Simulation summary

CdIn2GeP4 (space group Pmn21), (010) surface | r²SCAN+rVV10 | specific surface energy: 0.75 J/m^2
monoclinic RbScAl4CTeSe5(1 1 1) slab (space group Cm, #8) | r2SCAN | specific surface energy: 0.62 J/m^2
triclinic YAc8Sc7O24(1 0 1) slab (space group P-1, #2) | r2SCAN | specific surface energy: 1.27 J/m^2
tetragonal Be2SnSiAs4(1 0 2) slab (space group I-4, #82) | r2SCAN | specific surface energy: 0.92 J/m^2
tetragonal Hf2Os4SnSi(1 1 2) slab (space group P4/mmm, #123) | r2SCAN | specific surface energy: 2.23 J/m^2
InGaTe2 (space group P63mc), (0001) surface | r2SCAN | specific surface energy: 0.03 J/m^2
rhombohedral Sn8TeS7(11-20) slab (space group R3, #146) | r²SCAN+rVV10 | specific surface energy: 0.37 J/m^2
KBa6SrBi3Te3 (space group R3), (01-12) surface | r²SCAN+rVV10 (remark: perhaps lowered by a distortion) | specific surface energy: 0.55 J/m^2
orthorhombic MgAg6Al2(3 1 0) slab (space group Immm, #71) | r2SCAN | specific surface energy: 0.90 J/m^2
Zr8C5O4 (space group P21/m), (001) surface | r2SCAN | specific surface energy: 0.31 J/m^2
orthorhombic HfNi(1 0 1) slab (space group Pnma, #62), no spin | r2SCAN | specific surface energy: 2.06 J/m^2
cubic CsRb3Cd4Cl12(3 1 0) slab (space group Im-3, #204) | r²SCAN+rVV10 (remark: perhaps lowered by a distortion) | specific surface energy: 0.40 J/m^2